{"formula": "rhombohedral Ta-V-Mo compound TaV2Mo2", "sg": "R-3m", "xc": "DFT-r2SCAN", "average Bader charge of Ta [e]": 0.29, "average Bader charge of V [e]": 0.59, "average Bader charge of Mo [e]": -0.74}
{"formula": "La6Zn5Ga", "sg": "Cmmm", "xc": "DFT-r2SCAN", "average Bader charge of La [e]": 1.13, "average Bader charge of Zn [e]": -1.08, "average Bader charge of Ga [e]": -1.39}
{"formula": "monoclinic Rb2TlCrBr6 (rubidium thallium chromium bromide)", "sg": "P21/c", "xc": "r2SCAN+U+rVV10", "average Bader charge of Rb [e]": 0.86, "average Bader charge of Tl [e]": 0.69, "average Bader charge of Cr [e]": 1.50, "average Bader charge of Br [e]": -0.65}
{"formula": "orthorhombic TlLa3O6 (thallium lanthanum oxide)", "sg": "Cmc21", "xc": "DFT-r2SCAN", "average Bader charge of Tl [e]": 1.38, "average Bader charge of La [e]": 2.14, "average Bader charge of O [e]": -1.30}
{"formula": "monoclinic Ag5Mn2F12 (silver manganese fluoride)", "sg": "C2/m", "xc": "r2SCAN+U", "average Bader charge of Ag [e]": 0.91, "average Bader charge of Mn [e]": 2.02, "average Bader charge of F [e]": -0.71}
{"formula": "monoclinic Au-Al-Bi compound Au3AlBi2", "sg": "Pm", "xc": "DFT-r2SCAN", "average Bader charge of Au [e]": -0.91, "average Bader charge of Al [e]": 1.86, "average Bader charge of Bi [e]": 0.44}
{"formula": "tetragonal Zr-Ni-In compound Zr2Ni2In", "sg": "P42/mnm", "xc": "DFT-r2SCAN", "average Bader charge of Zr [e]": 1.49, "average Bader charge of Ni [e]": -1.25, "average Bader charge of In [e]": -0.48}
{"formula": "CaLaY2Sb4", "sg": "P2/m", "xc": "r2SCAN+rVV10", "average Bader charge of Ca [e]": 1.42, "average Bader charge of La [e]": 1.59, "average Bader charge of Y [e]": 1.73, "average Bader charge of Sb [e]": -1.62}
{"formula": "orthorhombic Ba-Pt-Zn compound Ba2Pt3Zn", "sg": "Pmm2", "xc": "DFT-r2SCAN", "average Bader charge of Ba [e]": 1.34, "average Bader charge of Pt [e]": -0.94, "average Bader charge of Zn [e]": 0.15}
{"formula": "orthorhombic La-Pt-Zn-Ga compound LaPtZn2Ga", "sg": "Imm2", "xc": "DFT-r2SCAN", "average Bader charge of La [e]": 1.62, "average Bader charge of Pt [e]": -1.44, "average Bader charge of Zn [e]": -0.11, "average Bader charge of Ga [e]": 0.05}
{"formula": "monoclinic C14H14Cu2I2N4", "sg": "C2/c", "xc": "r2SCAN+rVV10", "average Bader charge of Cu [e]": 0.57, "average Bader charge of C [e]": 0.22, "average Bader charge of N [e]": -1.07, "average Bader charge of H [e]": 0.07, "average Bader charge of I [e]": -0.49}
{"formula": "Tl2MgCl3F", "sg": "Immm", "xc": "r2SCAN+rVV10", "average Bader charge of Tl [e]": 0.75, "average Bader charge of Mg [e]": 1.77, "average Bader charge of Cl [e]": -0.78, "average Bader charge of F [e]": -0.91}
{"formula": "triclinic C12H10Cl3N2Sb", "sg": "P-1", "xc": "r2SCAN+rVV10", "average Bader charge of N [e]": -1.36, "average Bader charge of H [e]": 0.10, "average Bader charge of C [e]": 0.16, "average Bader charge of Sb [e]": 1.72, "average Bader charge of Cl [e]": -0.64}
{"formula": "orthorhombic La-Sc-Ag compound La3Sc2Ag3", "sg": "Immm", "xc": "DFT-r2SCAN", "average Bader charge of La [e]": 1.07, "average Bader charge of Sc [e]": 0.66, "average Bader charge of Ag [e]": -1.51}
{"formula": "monoclinic Sr6Bi2PN", "sg": "P21/c", "xc": "r2SCAN+rVV10", "average Bader charge of Sr [e]": 1.37, "average Bader charge of Bi [e]": -2.03, "average Bader charge of P [e]": -2.09, "average Bader charge of N [e]": -2.06}
{"formula": "trigonal ordered Mg0.5Zn0.5WN2", "sg": "P-3m1", "xc": "DFT-r2SCAN", "average Bader charge of Mg [e]": 1.73, "average Bader charge of Zn [e]": 1.26, "average Bader charge of W [e]": 1.86, "average Bader charge of N [e]": -1.68}
{"formula": "hexagonal Mg14GaSi (magnesium gallium silicide)", "sg": "P-6m2", "xc": "DFT-r2SCAN", "average Bader charge of Ga [e]": -2.62, "average Bader charge of Si [e]": -3.20}
{"formula": "monoclinic LiGaH3 (lithium gallium hydride)", "sg": "P21/c", "xc": "DFT-r2SCAN", "average Bader charge of Li [e]": 0.90, "average Bader charge of Ga [e]": 0.70, "average Bader charge of H [e]": -0.53}
{"formula": "hexagonal LaRh6Sb4 (lanthanum rhodium antimonide)", "sg": "P-6m2", "xc": "DFT-r2SCAN", "average Bader charge of La [e]": 1.56, "average Bader charge of Rh [e]": -0.47, "average Bader charge of Sb [e]": 0.32}
{"formula": "GaNb(PO4)2(SO4)", "sg": "Cc", "xc": "DFT-r2SCAN", "average Bader charge of Ga [e]": 2.20, "average Bader charge of Nb [e]": 3.00, "average Bader charge of P [e]": 3.92, "average Bader charge of S [e]": 4.17, "average Bader charge of O [e]": -1.43}
{"formula": "La4NBrCl4", "sg": "C2/m", "xc": "r2SCAN+rVV10", "average Bader charge of La [e]": 1.46, "average Bader charge of N [e]": -1.91, "average Bader charge of Br [e]": -0.78, "average Bader charge of Cl [e]": -0.79}
{"formula": "Mo8Mn", "sg": "I4/mmm", "xc": "DFT-r2SCAN", "average Bader charge of Mo [e]": -0.02, "average Bader charge of Mn [e]": 0.19}
{"formula": "HoPSe4", "sg": "P-1", "xc": "r2SCAN+rVV10", "average Bader charge of Ho [e]": 1.89, "average Bader charge of P [e]": 0.51, "average Bader charge of Se [e]": -0.60}
{"formula": "tetragonal W-Mn-Al compound WMnAl2", "sg": "P4mm", "xc": "DFT-r2SCAN", "average Bader charge of W [e]": -1.29, "average Bader charge of Mn [e]": -1.13, "average Bader charge of Al [e]": 1.21}
{"formula": "monoclinic Na2CdSi2S6", "sg": "Cc", "xc": "DFT-r2SCAN", "average Bader charge of Na [e]": 0.88, "average Bader charge of Cd [e]": 0.94, "average Bader charge of Si [e]": 2.69, "average Bader charge of S [e]": -1.35}
{"formula": "monoclinic AgSn3Te4 (silver tin telluride)", "sg": "P2/c", "xc": "r2SCAN+rVV10", "average Bader charge of Ag [e]": 0.23, "average Bader charge of Sn [e]": 0.69, "average Bader charge of Te [e]": -0.57}
{"formula": "orthorhombic Nd-Ni-Ga compound NdNiGa2", "sg": "Cmmm", "xc": "DFT-r2SCAN", "average Bader charge of Nd [e]": 1.52, "average Bader charge of Ni [e]": -0.68, "average Bader charge of Ga [e]": -0.42}
{"formula": "tetragonal Na3CmF8", "sg": "I4/mmm", "xc": "DFT-r2SCAN", "average Bader charge of Na [e]": 0.91, "average Bader charge of Cm [e]": 2.74, "average Bader charge of F [e]": -0.69}
{"formula": "CaNiIn4", "sg": "Pmma", "xc": "DFT-r2SCAN", "average Bader charge of Ca [e]": 1.36, "average Bader charge of Ni [e]": -0.63, "average Bader charge of In [e]": -0.18}
{"formula": "monoclinic V-Rh-Ir compound V4Rh3Ir2", "sg": "C2/m", "xc": "DFT-r2SCAN", "average Bader charge of V [e]": 1.14, "average Bader charge of Rh [e]": -0.72, "average Bader charge of Ir [e]": -1.20}
{"formula": "RaLa2F8", "sg": "C2/m", "xc": "DFT-r2SCAN", "average Bader charge of Ra [e]": 1.79, "average Bader charge of La [e]": 2.37, "average Bader charge of F [e]": -0.82}
{"formula": "tetragonal Ac-Au-Ga compound AcAuGa6", "sg": "P4/mmm", "xc": "DFT-r2SCAN", "average Bader charge of Ac [e]": 1.65, "average Bader charge of Au [e]": -1.11, "average Bader charge of Ga [e]": -0.09}